| compound | space group | system | theory | remark | result |
|---|---|---|---|---|---|
| PbCdBr4 | P2/m | - | rev-vdW-DF2 | - | lattice parameter a 6.261 Å; lattice parameter b 4.156 Å; cell length c 7.408 Å; mass per unit volume 5.508 g/cm3; mean nearest-neighbour (NN) spacing 2.863 Å; lattice angle β of the conventional cell 91.13 deg |
| RhCuAl4 | I422 | neutral point defect V_Cu, 24-atom supercell, elemental reference states | SevenNet-0 (machine-learned potential) | - | ΔEf 0.43 eV |
| AgAlSb4O12 | P2/m | - | DFT-PBE | doubtful | N(E) within ~0.4 eV of EF 0.063 states/eV per atom |
| (10-10) LiAuSn surface | P6_3/mmc | slab thickness = 16.4 Å | DFT-PBE | - | mean nearest-neighbour (NN) spacing 2.814 Å; distance between the top and bottom atomic planes of the slab 15.15 Å; shortest interatomic distance d_min 2.674 Å |
| Ti3Co2PtGeSi2 | Amm2 | - | DFT (LDA) | doubtful: it includes the strain energy of another functional's geometry | ΔH_mix relative to Ti3Co3GeSi2 (P31m) and Ti3Pt3GeSi2 (P31m) -0.609 meV/atom |
| ordered AlAs0.25Sb0.75 | P-43m | - | PBE+D3(BJ) | - | hole eff. mass (directional harmonic avg.) 0.184 m_0; Hill-averaged shear modulus GH 31.46 GPa; Hill Young's modulus EH 79.99 GPa; single-crystal elastic constant C11 87.02 GPa; single-crystal elastic constant C12 43.91 GPa; single-crystal elastic constant C44 40.53 GPa |
| ordered CsI0.5Br0.5 | I4/mmm | point defect Te_Br, 1-in-8 doping, with -0.8% equibiaxial strain parallel to (001) | AM05 | - | net magnetic moment of the simulation cell (spin only) 1 μ_B; largest local magnetic moment (spin contribution) 0.396 μ_B |
| ordered Al0.25Ga0.75N | P-43m | - | DFT-PBE | - | V/N 11.6 A^3/atom |
| (010) HfFeSi surface | Pnma | slab thickness = 5.9 Å | DFT-PBE | doubtful | WF 4.15 eV |
| MgZn2S3 | P3m1 | neutral point defect V_Mg (site 1 of 2), supercell of 36 atoms | DFT-PBEsol | - | mean radial displacement of the defect's first coordination shell (positive outward) -0.139 Å; largest host-atom relaxation distance 0.171 Å |
| NaLi2N3O6 | Imm2 | - | DFT-PBE | - | average distance d_avg from Li to the 7 nearest atoms 2.355 Å |
| Li2MgMn3O8 | R-3m | neutral point defect H_i, supercell of 28 atoms | vdW-DF | - | net magnetic moment of the simulation cell (spin only) 17 μ_B; largest local magnetic moment (spin contribution) 2.697 μ_B |
| ordered Cd0.5Zn0.5In2O4 | F-43m | neutral point defect Cd_i, 28-atom supercell, elemental reference states | DFT-PBEsol | doubtful | ΔEf 2.95 eV |
| InTe | P63/mmc | neutral Te-on-In antisite, 32-atom cell, Te-rich | PBE+D3 | doubtful: it includes the strain energy of another functional's geometry | ΔEf 0.89 eV |
| (100) ThGeTe surface | I4/mmm | slab thickness = 6.3 Å | DFT-PBEsol | doubtful: the cells may differ in a second way, such as a distortion that only some of them made, so their differences needn't come from the stated change | specific surface energy 1.14 J m-2 |
| (010) ZrTi2N3 surface | Immm | slab thickness = 8.8 Å | DFT-PBE | - | mean nearest-neighbour (NN) spacing 2.096 Å; distance between the top and bottom atomic planes of the slab 6.642 Å; shortest interatomic distance d_min 2.023 Å |